Computed values

La4SiAsSe2 (P2/m) / r2SCAN+rVV10 / mean Bader charge on lanthanum atoms 1.61 e / mean Bader charge on silicon atoms -1.88 e / mean Bader charge on arsenic atoms -1.75 e / mean Bader charge on selenium atoms -1.40 e